Q: What does r2SCAN on HSE06 geometries give for the complex formed by a substitutional boron dopant and a substitutional platinum dopant in diamond cubic Si (Fd-3m, No. 227) (charge 0, spin 1/2, about C3v symmetry, nucleus: Si with 4 Si at 2.35 to 2.37 Å, 6.14 Å from the atom with the most spin, mean of 3 alike)?
A: The Voronoi atomic spin population ρ is 0.034 electrons.

Task: estimate the r2SCAN+rVV10//rev-vdW-DF2 result for an adlayer of atomic Si on Ru(10-11) (0.93 nm² cell).
Answer: E_form per adsorbate (mean, 17.3 nm⁻², reference states SiH4(g), H2(g)) -1.17 eV and E_form per adsorbate (mean, 19.4 nm⁻², reference states SiH4(g), H2(g)) -1.04 eV

Q: What does LAK ΔSCF on r2SCAN geometries give for the metal atom (of those within 4 Å) whose 1s level changes most at interstitial H (charge +1) in amorphous InGaZnO_x (In/Ga/Zn molar ratio 1/1/4) (remark: not checked against measurements; a learned potential made the glass; most sites include a lasting rearrangement of the glass)?
A: The dispersion (1 s.d.) of indium 3d core-level shifts among the 4 such sites occupied by indium is 0.34 eV.

Q: What does transition-state theory on rev-vdW-DF2//r2SCAN+rVV10 give for MoCl5 adsorbed on a full inhibitor layer of pyridine (bound by pyridine → C5H4N* + H*; 3.8 per nm²), less one molecule per cell, on pristine C54-TiSi2(001) (1.57 nm² cell, gas at 10 Pa) (remark: not checked against measurements; the slab has a lower form; with estimated vibrations)?
A: The log10 of the fractional coverage of physisorbed or chemisorbed intact molecules in equilibrium with the gas at 400 °C, not counting reactions is 0.0.

Task: estimate the r2SCAN result for the HCP Re(0001)–FCC Ir(111) contact (listed from the bottom up, strained by up to 0.7%, close-packed rows parallel) (remark: an idealized interface).
Answer: areal Bader charge density of the bottom Re 4.0 e/nm² and Bader charge per area on the upper Ir (positive = electron loss) -4.0 e/nm²

Q: What does HSE06 on r2SCAN geometries give for the metal with the most spin at interstitial H (charge 0; with a neutral H atom or a hole on O) in amorphous In-Ga-Zn oxide (In:Ga:Zn = 1:3:6) (remark: a learned potential made the glass; the isotropic part lacks core polarization; such forms are almost never the stable ones; some sites aren't minima in HSE06; most sites ionize in HSE06)?
A: The isotropic ⁶⁷Zn hyperfine coupling (mean over 10 sites where that is Zn) is -47.0 MHz, the isotropic ⁶⁷Zn hyperfine coupling (lowest of 10 sites where that is Zn) is -75.0 MHz, the isotropic ⁶⁷Zn hyperfine coupling (highest of 10 sites where that is Zn) is -8.0 MHz, the scatter (1σ) of the isotropic ⁶⁷Zn hyperfine coupling (over 10 sites where that is Zn) is 21 MHz, the isotropic ⁶⁷Zn hyperfine coupling (mean over the 3 sites where it's bonded to 3 O and 1 H) is -59.0 MHz and the isotropic ⁶⁷Zn hyperfine coupling (mean over the 5 sites where it's bonded to 4 O and 1 H) is -55.0 MHz.

Q: What does DD-r2SCAN + one-dimensional multiphonon theory with HSE06 coupling give for Li on Ga's site next to a vacancy of N in wurtzite GaN (P63mc) (net spin 0 μB at charge +1 and 1 μB at charge 0) (remark: one charge is never the lowest (negative U); such values missed their lab check badly, and real capture can be far faster)?
A: The direct nonradiative multiphonon hole capture cross section at room temperature, initial charge state 0 is 8.3e-17 cm².

Task: estimate the HSE06 result for nitrogen incorporated in place of oxygen in an amorphous InGaZnO4 network quenched at 270 kelvin per picosecond (at an O site originally bonded to Ga at 1.83 Å, Zn at 2.02 Å, In at 2.14 Å, In at 2.21 Å) (remark: a learned potential made the glass; not checked against measurements, and a related check on crystals missed; one site in one model).
Answer: O vacancy filling energy relative to ½N2 (q = 0 empty, q = -1 filled, E_F at the CBM, negative if exothermic) -0.15 eV and O vacancy filling energy relative to ½N2 (q = +2 empty, q = -1 filled, E_F at the CBM, negative if exothermic) -0.54 eV

Task: estimate the ωB97M-V//r2SCAN+rVV10 result for the reaction Ru(EtCp)* + H2 → RuH(EtCp)* + H* (with that H on an atom that held the fragment) on amorphous Ta2O5 at a coverage of 4.7 OH/nm² after conversion of one O-H* site to O-Ru(EtCp)* by Ru(EtCp)₂ with release of EtCpH (1.27 nm² cell) (remark: not checked against measurements; one patch of a glass that a learned potential made; the adsorbed molecule has a nearly broken bond; the slab has a lower form).
Answer: E_TS − E_IS, with the adsorbed state as initial state (IS) 1.42 eV

Q: What does LC-ωPBE-D3(BJ)/SMD//B3LYP-D4 with no outer waters give for the aqueous-phase ligand exchange [In(C2H3O2)(H2O)5]²⁺ + C2H3O2⁻ → [In(C2H3O2)2(H2O)4]⁺ + H2O (ligand, in any protonation state: acetate) (remark: the same calculation in ωB97M-V/SMD missed its lab check; the method's mean absolute error on like measurements is 8.8 log units)?
A: The lg K for complex formation at 25 °C is 9.9.

Q: What does ωB97M(2)//PBE0-D3(BJ) give for the gas-phase reaction Zr(NHtBu)(OMe)3 → Zr(NH2)(OMe)3 + Me2C=CH2 (remark: not checked against measurements)?
A: The one-step activation enthalpy at 298 K is 290.3 kJ mol⁻¹.

Q: What does optB88-vdW//rev-vdW-DF2 give for NiCp(NO) adsorbed on Al/Ni-terminated NiAl(110) (remark: the same calculation in rev-vdW-DF2 missed its lab check on binding energies)?
A: The harmonic-oscillator adsorption free energy at 10 Pa, 200 °C is -0.90 eV, the harmonic-oscillator adsorption free energy at 10 Pa, 300 °C is -0.62 eV and the harmonic-oscillator adsorption free energy at 10 Pa, 400 °C is -0.35 eV.

Q: What does optB88-vdW//rev-vdW-DF2 give for an adlayer of atomic N on Si-terminated MnP-type RhSi(011) (axes b < a < c) (1.58 nm² cell) (remark: not checked against measurements; the surface itself rearranges; at best metastable in rev-vdW-DF2; lies above a mixture of thinner and denser layers in rev-vdW-DF2; the program warned about an electronic state)?
A: The ΔE_f per adsorbate at 13.3 nm^-2 vs. N2(g), mean is 0.64 eV.

Q: What does B2GP-PLYP-D3(BJ)//ωB97X-D3(BJ) give for the gas-phase dissociative electron attachment e⁻ + Ni(vtms)(CO)2 → Ni(vtms)(CO)⁻ + CO (vtms: vinyltrimethylsilane) (remark: not checked against measurements; the double hybrid and the other functionals disagree; spin-contaminated)?
A: The thermodynamic threshold energy at 0 K is 2.87 eV.

Task: estimate the r2SCAN result for Hf on Si's site in 4H-SiC (P63mc) (4H polytype, charge 0, on the Si site with 4 C at 1.88 to 1.89 Å, atom: C with 3 Si at 1.85 Å and 1 Hf at 2.09 Å, 2.1 Å from the defect).
Answer: C Bader charge q (ground state) -2.57 e and change in C Bader charge relative to the perfect crystal 0.16 e

Task: estimate the r2SCAN+rVV10 result for an unsupported 8-cation-layer ZrO2 (112) slab cleaved from the tetragonal P42/nmc phase (indexed on a 3.6 × 3.6 × 5.2 Å cell, 2×1 cell, bare) (remark: not checked against measurements; it may have no barrier to the lower form; only metastable; the k-mesh can miss a band edge).
Answer: bulk-referenced electron affinity (average of the two surfaces) 2.50 eV